Computed values

Formula & Space group & Case & Theory & Remark & Result \\
\hline
Al2O3 & - & migration of the N_O–V_O pair, θ-phase, -1 charge state & HSE06 hybrid DFT & At the highest saddle the closed shell isn't the lowest electronic state; this method missed its lab check & Em along [0 1 0] 4.87 eV \\
GaP & F-43m & Zr migration by the interstitial mechanism, zinc-blende, charge 0, unpaired electrons: 2 & HSE06 hybrid DFT & - & Em (3D) 1.54 eV \\
ZnS & - & Si_i diffusion, zinc-blende, +4 charge state & CCSD(T) embedded in RPA+ & In r2SCAN a form with the displaced host atom further from the guest, or the host further rearranged, lies up to 0.5 eV below the lowest compact form; this method missed its lab check & Em (3D) 2.48 eV \\
Ga2O3 & C2/m & Br migration by the interstitial mechanism, β-phase, charge -1 & r2SCAN meta-GGA & In r2SCAN a form with the displaced host atom further from the guest, or the host further rearranged, lies up to 0.2 eV below the lowest compact form & Em along [0 1 0] 0.75 eV; two-dimensional migration barrier ΔEm in the (1 0 0) plane (upper limit) 3.12 eV; 3D migration energy Em (upper bound) 3.13 eV \\
CdTe & F-43m & Na_i diffusion, zinc-blende, +1 charge state & r2SCAN meta-GGA & - & Em (3D) 0.59 eV \\
Si & - & Co_i diffusion, diamond-cubic, +1 charge state, unpaired electrons: 2 & RPA+ on r²SCAN's orbitals & - & Em (3D) 0.63 eV \\
BN & F-43m & Fe migration by the interstitial mechanism, zinc-blende, charge +2 & r2SCAN meta-GGA & At the highest saddle the closed shell isn't the lowest electronic state & Em (3D) 3.58 eV \\
AlN & - & Si migration by the vacancy mechanism, wurtzite, on Al's site, paired with a vacancy of Al, charge -2 & RPA+ on HSE06's orbitals & this method missed its lab check & migration barrier in the (0 0 1) plane 3.29 eV \\
ZnO & - & C_i diffusion, wurtzite, +4 charge state & CCSD(T) embedded in RPA+ & this method missed its lab check & migration barrier in the (0 0 1) plane 1.52 eV \\
Ge & - & Ag_i diffusion, diamond-cubic, +1 charge state & RPA+ on r²SCAN's orbitals & - & Em (3D) 0.28 eV \\
HfO2 & - & P migration by the interstitial mechanism, monoclinic, charge +5 & RPA+ on HSE06's orbitals & this method missed its lab check & migration barrier in the (1 0 0) plane 2.50 eV \\
ZrHfO4 & - & B_i diffusion, ordered ferroelectric, -1 charge state & r2SCAN meta-GGA & this method missed its lab check & Em along [0 0 1] 1.51 eV \\
InGaAs2 & - & K migration by the interstitial mechanism, ordered zinc-blende, charge +1 & RPA+ on HSE06's orbitals & The program warned of gap_may_close & Em (3D) 1.02 eV \\
Al5Y3O12 & Ia-3d & Cu_i diffusion, garnet, +2 charge state, unpaired electrons: 1 & HSE06 hybrid DFT & - & Em along [1 -1 -1] 0.56 eV \\
Sr3Ba3As2P4 & P-62m & barium vacancy (V_Ba) diffusion, ion charge: 2, path: the easiest & r²SCAN+rVV10 on a learned potential's paths & - & migration barrier 1.14 eV \\
WSe2 & P63/mmc & O_i diffusion, bulk 2H, neutral & HSE06 hybrid DFT & - & migration barrier in the (0 0 1) plane 1.78 eV \\
SiGe & - & Pd_i diffusion, ordered zinc-blende, neutral & RPA+ on HSE06's orbitals & - & Em (3D) 0.26 eV \\
SiC & P63mc & Au migration by the interstitial mechanism, 4H, charge -1 & HSE06 hybrid DFT & - & migration barrier in the (0 0 1) plane 1.62 eV \\
Y2O3 & - & B_i diffusion, bixbyite, +3 charge state & RPA+ on r²SCAN's orbitals & this method missed its lab check & Em (3D) 2.31 eV \\
Rh & Fm-3m & migration of the Ge_Rh–V_Rh pair, fcc & r2SCAN meta-GGA & - & Em (3D) 1.48 eV; highest solute-jump saddle-point energy Esp 0.45 eV; activation energy for diffusion 3.09 eV; formation energy of a vacancy 1.81 eV; binding energy between a solute atom and a vacancy (positive if favourable) 0.20 eV \\
CuYCaTe2S & Cmcm & Cu_i diffusion, ion charge: 1, path: the easiest & HSE06 on a learned potential's paths & - & migration barrier 0.22 eV \\
AlLaO3 & - & Na_i diffusion, rhombohedral, +1 charge state & CCSD(T) embedded in RPA+ & this method missed its lab check & Em (3D) 1.20 eV \\
Sc2O3 & - & H_i diffusion, bixbyite, +1 charge state & RPA+ on r²SCAN's orbitals & this method missed its lab check & Em (3D) 1.01 eV \\
In2O3 & - & migration of the Ga_In–V_In pair, bixbyite, -3 charge state & r2SCAN meta-GGA & this method missed its lab check & Em (3D) 1.87 eV \\